Calculated properties

low-density amorphous InGaZnO4 (5.53 g/cm³), O atom (neighbours Zn at 1.96 Å (which has 4 O), Zn at 2.14 Å (4 O), In at 2.14 Å (6 O), In at 2.21 Å (3 O); 2.95 Å from the defect) at an O vacancy (charge 0; the missing O was bonded to 2 In and 1 Zn; nearest metals In at 1.6 Å, In at 1.9 Å, Zn at 3.4 Å, Zn at 3.4 Å and Zn at 3.5 Å) by DFT (r2SCAN) (remark: not checked against measurements; a learned potential made the glass; with the core hole its sign may differ) => initial-state ΔBE(O 1s) vs. the O mean in the defect-free film 0.32 eV, ΔEB(O 1s, initial state) with respect to the same site in the defect-free cell 0.73 eV
4-layer MoS2 with AbA BcB AbA BcB stacking, atomic planes listed from the bottom, A/B/C for anions and a/b/c for cations by optB86b-vdW (remark: not checked against measurements) => valence band edge Ev relative to the vacuum above the top surface -5.546 eV, conduction band edge with respect to the vacuum level above the slab -4.523 eV